Computed values

1. rhombohedral BeSiF6 in R-3: DFT (r2SCAN) energy of formation -3.33 eV/atom